Simulation summary

S + Cs system (two neutral atoms in free space), lowest-energy spin-unrestricted solution found by scalar-relativistic r2SCAN → net number of unpaired spins (0.8 Å apart) 3, net number of unpaired spins (0.9 Å apart) 3, net number of unpaired spins (1 Å apart) 1, net number of unpaired spins (1.1 Å apart) 1, net number of unpaired spins (1.2 Å apart) 1, net number of unpaired spins (1.3 Å apart) 1